Task: estimate the HISS+SOC result for BaInAlTe4 (P4/nbm).
Answer: calculated band gap 1.62 eV

Task: estimate the HISS result for trigonal Mg$_2$PbS$_3$ (#164).
Answer: calculated band gap 2.07 eV

Q: What does r2SCAN give for monoclinic Pb$_4$Sn$_4$S$_4$TeSe$_3$ (#8) (remark: doubtful: the cells may differ in a second way, such as a distortion that only some of them made, so their differences needn't come from the stated change)?
A: The calculated band gap is 0.39 eV.

Q: What does PBEsol give for the (001) surface of KGaH2 (Cmcm) (9.0 Å film)?
A: The calculated band gap is 0.59 eV.